Calculated properties

Crystal; System; Theory; Remark; Result
titanium diselenide (TiSe2); two-dimensional structure, bilayer, parallel stacking, Se over Se; DFT-LDA; -; near-Fermi-level density of states (DOS, window half-width ≈ 0.2 eV) 0.295 states/eV per atom
niobium disulfide (NbS2); two-dimensional structure, bilayer, one layer rotated by 180°, S at the hollow site; r2SCAN+rVV10; -; "near-Fermi-level density of states (DOS, window half-width ≈ 0.2 eV) 0.860 states/eV per atom; interlayer binding energy E_b of the two sheets 0.363 J/m^2"
HfSeTe; two-dimensional structure, bilayer, parallel stacking, Te over Te; GGA-PBE; -; near-Fermi-level density of states (DOS, window half-width ≈ 0.2 eV) 0.202 states/eV per atom
TaS2; sheet, two layers, turned 180°, S over Ta; DFT-LDA; -; near-Fermi-level density of states (DOS, window half-width ≈ 0.2 eV) 0.501 states/eV per atom
tantalum diselenide (TaSe2); two-dimensional structure, bilayer, parallel stacking, Se over Se; DFT-LDA; -; near-Fermi-level density of states (DOS, window half-width ≈ 0.2 eV) 0.818 states/eV per atom
B2S2Te; two-dimensional structure, bilayer, parallel stacking, S over S; revPBE+D3(BJ); -; near-Fermi-level density of states (DOS, window half-width ≈ 0.2 eV) 0.282 states/eV per atom
SnTe2; sheet, two layers, turned 180°, Te over Sn; r2SCAN+D3(BJ); doubtful; near-Fermi-level density of states (DOS, window half-width ≈ 0.2 eV) 0.356 states/eV per atom
iron(II) bromide (FeBr2); two-dimensional structure, parallel-stacked bilayer with Br directly above non-interfacial Br; GGA-PBE; -; "near-Fermi-level density of states (DOS, window half-width ≈ 0.2 eV) 0.865 states/eV per atom; spin polarization near the Fermi level -100 %; largest on-site spin moment 3.385 μ_B"